{"compound": "the midpoint of the slip by 1/2[1-11] on (110) in a random bcc W0.917Ru0.083 alloy", "system": "without segregation", "method": "r2SCAN meta-GGA", "remark": "not checked against measurements", "generalized stacking fault energy [mJ/m²]": 1592}
{"compound": "GSFE-curve midpoint (u/b = 0.5, b = 1/6[11-2]) on (111) in random fcc Cu0.75Ni0.25", "system": "no solute redistribution", "method": "RPBE on r²SCAN geometries", "remark": "not checked against measurements", "generalized stacking fault energy [mJ/m²]": 184}
{"compound": "disordered bcc Mo0.5Ti0.5 alloy slipped on (110) by half the Burgers vector 1/2[1-11]", "system": "no solute redistribution", "method": "r2SCAN meta-GGA", "remark": "not checked against measurements; a lower, probably false magnetic state was set aside; this method probably overstates the magnetism", "generalized stacking fault energy [mJ/m²]": 877}
{"compound": "GSFE-curve midpoint (u/b = 0.5, b = 1/6[11-2]) on (111) in random fcc Cu0.917Si0.083", "system": "no solute redistribution", "method": "PBEsol on r²SCAN geometries", "remark": "not checked against measurements", "generalized stacking fault energy [mJ/m²]": 151}
{"compound": "GSFE-curve midpoint (u/b = 0.5, b = 1/6[11-2]) on (111) in random fcc Ir0.25Rh0.75", "system": "no solute redistribution", "method": "PBEsol on r²SCAN geometries", "remark": "not checked against measurements", "generalized stacking fault energy [mJ/m²]": 574}
{"compound": "GSFE-curve midpoint (u/b = 0.5, b = 1/6[11-2]) on (111) in random fcc Cu0.25Au0.75", "system": "no solute redistribution", "method": "RPBE on r²SCAN geometries", "remark": "not checked against measurements", "generalized stacking fault energy [mJ/m²]": 85.4}
{"compound": "GSFE-curve midpoint (u/b = 0.5, b = 1/6[11-2]) on (111) in random fcc Ir0.75Rh0.25", "system": "no solute redistribution", "method": "PBEsol on r²SCAN geometries", "remark": "not checked against measurements", "generalized stacking fault energy [mJ/m²]": 675}
{"compound": "GSFE-curve midpoint (u/b = 0.5, b = 1/6[11-2]) on (111) in random fcc Al0.833Mg0.167", "system": "no solute redistribution", "method": "PBEsol on r²SCAN geometries", "remark": "not checked against measurements", "generalized stacking fault energy [mJ/m²]": 131}
{"compound": "disordered bcc W0.917Re0.083 alloy slipped on (110) by half the Burgers vector 1/2[1-11]", "system": "no solute redistribution", "method": "r2SCAN meta-GGA", "remark": "not checked against measurements", "generalized stacking fault energy [mJ/m²]": 1780}
{"compound": "the midpoint of the slip by 1/2[1-11] on (110) in a random bcc Mo0.917Ti0.083 alloy", "system": "without segregation", "method": "PBEsol on r²SCAN geometries", "remark": "not checked against measurements", "generalized stacking fault energy [mJ/m²]": 1571}
{"compound": "the midpoint of the slip by 1/6[11-2] on (111) in a random fcc Ir0.75Pt0.25 alloy", "system": "without segregation", "method": "PBEsol on r²SCAN geometries", "remark": "not checked against measurements", "generalized stacking fault energy [mJ/m²]": 559}
{"compound": "GSFE-curve midpoint (u/b = 0.5, b = 1/6[11-2]) on (111) in random fcc Cu0.917In0.083", "system": "no solute redistribution", "method": "r2SCAN meta-GGA", "remark": "not checked against measurements", "generalized stacking fault energy [mJ/m²]": 128}
{"compound": "disordered bcc W0.833Re0.167 alloy slipped on (110) by half the Burgers vector 1/2[1-11]", "system": "no solute redistribution", "method": "RPBE on r²SCAN geometries", "remark": "not checked against measurements", "generalized stacking fault energy [mJ/m²]": 1401}
{"compound": "GSFE-curve midpoint (u/b = 0.5, b = 1/6[11-2]) on (111) in random fcc Cu0.5Pt0.5", "system": "no solute redistribution", "method": "r2SCAN meta-GGA", "remark": "not checked against measurements", "generalized stacking fault energy [mJ/m²]": 227}
{"compound": "disordered bcc W0.75Ta0.25 alloy slipped on (110) by half the Burgers vector 1/2[1-11]", "system": "no solute redistribution", "method": "r2SCAN meta-GGA", "remark": "not checked against measurements", "generalized stacking fault energy [mJ/m²]": 1848}
{"compound": "GSFE-curve midpoint (u/b = 0.5, b = 1/6[11-2]) on (111) in random fcc Ag0.75Pd0.25", "system": "no solute redistribution", "method": "r2SCAN meta-GGA", "remark": "not checked against measurements", "generalized stacking fault energy [mJ/m²]": 127}